DFT results

r²SCAN + T-matrix predicts that the point defect P_Zn in ZnInGaO4 (zinc indium gallium oxide) (R3m) (ordered model, charge +3) (remark: not checked against measurements; the defect's scattering is probably a little low; a charged defect's resonance can depend on the cell's size; the real, disordered material conducts heat much less well) has a lowest resonant phonon-scattering frequency, sharp or broad, from the scattering phase shifts of 2.4 THz.

PBEsol (partly with r²SCAN force constants) + T-matrix predicts that the point defect Ge_B in BN (F-43m) (charge +1) (remark: not checked against measurements; the defect's scattering is probably a little low; a charged defect's resonance can depend on the cell's size; from a small supercell, whose images affect the defect strongly) has a lowest resonant phonon-scattering frequency, sharp or broad, from the scattering phase shifts of 7.6 THz.